First-principles data

## reaction of the H2PO4⁻ anion with Ti(OH)3–OTi(OH)3 (model compound for TiO2) that cleaves the Ti–O linkage in water, 3 further explicit waters, etchant at 1 mol/L, a path on which the metal first binds the new group
ωB97M-V/SMD//B3LYP-D4 results
remark: this method missed its lab check; the metal has fewer neighbors than in many solids, so may react far more easily than its film; the metal may hold too few waters; ωB97M-V's barriers on metals are below measured ones; forms with a further bridge, which can be much lower, were left out
electronic part (gas phase) of the Gibbs activation barrier at 25 °C: 110.9 kJ/mol
zero-point energy contribution to the Gibbs free energy of activation at 25 °C: 2.6 kJ/mol
thermal enthalpy contribution to the Gibbs free energy of activation at 25 °C: -2.0 kJ/mol
−TΔ‡S (25 °C): 3.6 kJ/mol

## reaction of the OH⁻ anion with SnF3–OSn(OH)3 (model compound for SnO2) that cleaves the Sn–O linkage in water, 3 further explicit waters, etchant at 1 mol/L, hydrolysis
ωB97M-V/SMD//B3LYP-D4 results
remark: this method missed its lab check; the metal has fewer neighbors than in many solids, so may react far more easily than its film; the metal may hold too few waters; ωB97M-V's barriers on metals are below measured ones; forms with a further bridge, which can be much lower, were left out
electronic part (gas phase) of the Gibbs activation barrier at 25 °C: 26.3 kJ/mol
contribution of implicit solvation to the free energy of activation at 25 °C: 40.8 kJ/mol
zero-point energy contribution to the Gibbs free energy of activation at 25 °C: 1.7 kJ/mol
thermal enthalpy contribution to the Gibbs free energy of activation at 25 °C: -0.7 kJ/mol
−TΔ‡S (25 °C): 1.3 kJ/mol

## OH⁻-induced Si–Si cleavage of SiH(SiH3)2-SiH3 in water (cluster model for Si), no further explicit waters, etchant at 1 mol/L, associative path
ωB97M-V/SMD//B3LYP-D4 results
remark: this method missed its lab check; with so few waters the barrier may be far off
electronic part (gas phase) of the Gibbs activation barrier at 25 °C: -128.5 kJ/mol
contribution of implicit solvation to the free energy of activation at 25 °C: 123.6 kJ/mol
zero-point energy contribution to the Gibbs free energy of activation at 25 °C: 5.9 kJ/mol
thermal enthalpy contribution to the Gibbs free energy of activation at 25 °C: -1.1 kJ/mol
−TΔ‡S (25 °C): 30.4 kJ/mol

## the aqueous cleavage of the B-O bond of B(OH)F-OSi(OH)3 (a cluster model of borosilicate glass) by HF with HCl, 3 further explicit waters, etchant at 1 mol/L, its parts already together, associative path
ωB97M-V/SMD//B3LYP-D4 results
remark: this method missed its lab check; rough, as its top isn't a saddle
electronic part (gas phase) of the Gibbs activation barrier at 25 °C: 2.7 kJ/mol
contribution of implicit solvation to the free energy of activation at 25 °C: 43.0 kJ/mol
zero-point energy contribution to the Gibbs free energy of activation at 25 °C: -8.3 kJ/mol
thermal enthalpy contribution to the Gibbs free energy of activation at 25 °C: 1.1 kJ/mol
−TΔ‡S (25 °C): -3.1 kJ/mol

## aqueous cleavage of the Ti-N bond of Ti(OOH)(OH)2-NHTi(OH)3 (a cluster model of titanium nitride in peroxide) by HF with H3O⁺, 3 further explicit waters, etchant at 1 mol/L, its parts already together, a path on which the metal first binds the new group
ωB97M-V/SMD//B3LYP-D4 results
remark: this method missed its lab check; the metal has fewer neighbors than in many solids, so may react far more easily than its film; the metal may hold too few waters; ωB97M-V's barriers on metals are below measured ones; forms with a further bridge, which can be much lower, were left out
electronic part (gas phase) of the Gibbs activation barrier at 25 °C: -26.6 kJ/mol
contribution of implicit solvation to the free energy of activation at 25 °C: 72.4 kJ/mol
thermal enthalpy contribution to the Gibbs free energy of activation at 25 °C: 0.4 kJ/mol
−TΔ‡S (25 °C): -1.9 kJ/mol

## Si-O hydrolysis of SiF3-OAl(OH)2(H2O)(aq) by H2O (Al silicate cluster), 3 further explicit waters, in pure water, associative path
ωB97M-V/SMD//B3LYP-D4 results
remark: this method missed its lab check; the metal has fewer neighbors than in many solids, so may react far more easily than its film; the metal may hold too few waters; forms with a further bridge, which can be much lower, were left out
electronic part (gas phase) of the Gibbs activation barrier at 25 °C: 52.0 kJ/mol
contribution of implicit solvation to the free energy of activation at 25 °C: -8.3 kJ/mol
zero-point energy contribution to the Gibbs free energy of activation at 25 °C: -4.2 kJ/mol
thermal enthalpy contribution to the Gibbs free energy of activation at 25 °C: -2.7 kJ/mol
−TΔ‡S (25 °C): 4.8 kJ/mol

## aqueous-phase scission of the silicon–oxygen bond in Si(OH)3-OSi(OH)2F (a molecular model for SiO2) by H3PO4, 3 further explicit waters, etchant at 1 mol/L, associative path
ωB97M-V/SMD//B3LYP-D4 results
remark: this method missed its lab check
electronic part (gas phase) of the Gibbs activation barrier at 25 °C: -44.2 kJ/mol
contribution of implicit solvation to the free energy of activation at 25 °C: 40.0 kJ/mol
zero-point energy contribution to the Gibbs free energy of activation at 25 °C: 10.0 kJ/mol
thermal enthalpy contribution to the Gibbs free energy of activation at 25 °C: -8.6 kJ/mol
−TΔ‡S (25 °C): 74.7 kJ/mol

## hydrolysis of the Zr-O bond of Zr(OSiH3)2(OH)-OSiH3 under acidic conditions with H3O⁺ in aqueous solution (cluster model of a silicate of Zr), 3 further explicit waters, etchant at 1 mol/L, hydrolysis
ωB97M-V/SMD//B3LYP-D4 results
remark: this method missed its lab check; the metal has fewer neighbors than in many solids, so may react far more easily than its film; the metal may hold too few waters; ωB97M-V's barriers on metals are below measured ones; forms with a further bridge, which can be much lower, were left out
electronic part (gas phase) of the Gibbs activation barrier at 25 °C: 62.5 kJ/mol
contribution of implicit solvation to the free energy of activation at 25 °C: -7.6 kJ/mol
zero-point energy contribution to the Gibbs free energy of activation at 25 °C: -8.6 kJ/mol
thermal enthalpy contribution to the Gibbs free energy of activation at 25 °C: 0.7 kJ/mol
−TΔ‡S (25 °C): -0.6 kJ/mol

## Si-H scission by HF (aq., SiH(SiH3)2-H cluster for Si), 4 further explicit waters, etchant at 1 mol/L, associative path
ωB97M-V/SMD//B3LYP-D4 results
remark: this method missed its lab check
electronic part (gas phase) of the Gibbs activation barrier at 25 °C: 53.3 kJ/mol
contribution of implicit solvation to the free energy of activation at 25 °C: -12.2 kJ/mol
zero-point energy contribution to the Gibbs free energy of activation at 25 °C: -4.4 kJ/mol
thermal enthalpy contribution to the Gibbs free energy of activation at 25 °C: 0.8 kJ/mol
−TΔ‡S (25 °C): 49.9 kJ/mol